{"formula": "KMnF₆", "sg": "R3̄", "xc": "r²SCAN", "remark": "the crystal is unstable", "reaction energy for F₂ evolution [eV per molecule]": -0.08}
{"formula": "MnAlF₇", "sg": "Imma", "xc": "r²SCAN", "remark": "the crystal is unstable", "reaction energy for F₂ evolution [eV per molecule]": 2.38}